First-principles data

We ran DFT-r2SCAN on CsCaInBr2Cl4 (C2) and found that its mean distance from the Ca site to its 6 nearest neighbours is 2.790 Å.
We ran DFT-r2SCAN on CaPbO3 (C2/m) and found that its mean distance from the Ca site to its 6 nearest neighbours is 2.402 Å.